| Crystal | System | Theory | Remark | Quadrupole coupling C_Q of ¹⁷O [MHz] |
|---|---|---|---|---|
| amorphous indium-gallium oxide (2:1 In:Ga) | O atom (bonded to 2 In and 1 Ga; 3.36 Å from the defect) at an O vacancy (charge +2; the missing O was bonded to 3 In; nearest metals In at 2.3 Å, In at 2.6 Å, Ga at 2.9 Å, In at 3.3 Å and Ga at 3.4 Å) | LAK on r2SCAN geometries | such values missed their lab check; a learned potential made the glass | 5.57 |